{"formula": "Y6Cd2AlIn3", "sg": "I4mm, no. 107", "xc": "HSE06 hybrid DFT", "formation energy per atom [eV atom⁻¹]": -0.52}
{"formula": "CaSnSSe", "sg": "Pmm2, no. 25", "xc": "r2SCAN meta-GGA", "formation energy per atom [eV atom⁻¹]": -1.38}
{"formula": "NbTaW", "sg": "Imma, no. 74", "xc": "HSE06 hybrid DFT", "formation energy per atom [eV atom⁻¹]": 0.03}
{"formula": "Hg4S3Se", "sg": "I4/mmm", "xc": "r2SCAN meta-GGA", "formation energy per atom [eV atom⁻¹]": -0.08}
{"formula": "Cs2MgPbSe4", "sg": "I-42m, no. 121", "xc": "r2SCAN meta-GGA", "formation energy per atom [eV atom⁻¹]": -1.07}
{"formula": "SrAuZn2Ga", "sg": "I4mm, no. 107", "xc": "PBEsol+D3", "remark": "doubtful: it includes the strain energy of another functional's geometry", "formation energy per atom [eV atom⁻¹]": -0.45}
{"formula": "Na2Pb2S3", "sg": "C2/m, no. 12", "xc": "r²SCAN+rVV10+SOC", "formation energy per atom [eV atom⁻¹]": -0.87}
{"formula": "LiRhSe2", "sg": "R-3m, no. 166", "xc": "DFT (PBEsol)", "formation energy per atom [eV atom⁻¹]": -0.69}
{"formula": "ZrGe", "sg": "Fm-3m", "xc": "AM05", "formation energy per atom [eV atom⁻¹]": -0.80}
{"formula": "KNa2TlBr3Cl", "sg": "Pm, no. 6", "xc": "PET-OMat-S+D3(BJ) (machine-learned potential)", "formation energy per atom [eV atom⁻¹]": -1.72}
{"formula": "SiGe9", "sg": "Cm", "xc": "r2SCAN meta-GGA", "formation energy per atom [eV atom⁻¹]": 0.00}
{"formula": "V6CuNi", "sg": "Pm-3, no. 200", "xc": "DFT-LDA", "formation energy per atom [eV atom⁻¹]": -0.07}
{"formula": "HfNbSn2S4Se4", "sg": "P-1", "xc": "SevenNet-l3i5 (machine-learned potential)", "remark": "doubtful: it includes the strain energy of another functional's geometry", "formation energy per atom [eV atom⁻¹]": -0.73}
{"formula": "AgYS2", "sg": "I41/amd", "xc": "OFR2", "formation energy per atom [eV atom⁻¹]": -1.45}
{"formula": "Sc4AuZn3", "sg": "P4/mmm", "xc": "PET-MAD-S 1.6 (machine-learned potential)", "formation energy per atom [eV atom⁻¹]": -0.55}
{"formula": "LuGeNO2", "sg": "Imma, no. 74", "xc": "r2SCAN meta-GGA", "formation energy per atom [eV atom⁻¹]": -1.97}